Simulation summary

Cr3W6Re2 in C2/m was studied in DFT-HSE06, where its near-Fermi-level density of states (DOS, window half-width ≈ 0.4 eV) equals 0.557 states/eV per atom.
Y5Nb2O12 in C2/m was studied in r2SCAN-L, where its near-Fermi-level density of states (DOS, window half-width ≈ 0.4 eV) equals 0.085 states/eV per atom.
Within DFT-PBEsol, TaMoN2 in P-3m1 is found to have a near-Fermi-level density of states (DOS, window half-width ≈ 0.4 eV) of 0.366 states/eV per atom.
Within DFT-PBEsol, Co6Al5Si in Cmmm is found to have a near-Fermi-level density of states (DOS, window half-width ≈ 0.4 eV) of 0.547 states/eV per atom, a spin polarization ratio near the Fermi energy of 17.11 %, a modulus of rigidity (Hill average) of 87.71 GPa, a Hill Young's modulus E_H of 229.4 GPa, a highest spin magnetic moment among all atomic sites of 0.226 μ_B and a ν_VRH of 0.308.
Si9C7 in P3m1 (external pressure of 8 GPa) was studied in r2SCAN+rVV10, where its near-Fermi-level density of states (DOS, window half-width ≈ 0.4 eV) equals 0.155 states/eV per atom.
Within DFT-PBEsol, WAlSe4 in Pmmm is found to have a near-Fermi-level density of states (DOS, window half-width ≈ 0.4 eV) of 0.550 states/eV per atom.
Within DFT-PBEsol, Ti2NbCo6Ni3 in R3m (biaxial ε_∥ = -1%, (11-20) plane) is found to have a near-Fermi-level density of states (DOS, window half-width ≈ 0.4 eV) of 1.101 states/eV per atom, an elastic strain energy of 3.101 meV/atom and an average in-plane stress (σ_xx + σ_yy)/2 (tensile > 0) of -4.509 GPa.
Within DFT-PBEsol, L12 PtNi3 (FM ordering) is found to have a near-Fermi-level density of states (DOS, window half-width ≈ 0.4 eV) of 1.472 states/eV per atom, a spin polarization ratio near the Fermi energy of -54.52 % and a highest spin magnetic moment among all atomic sites of 0.747 μ_B.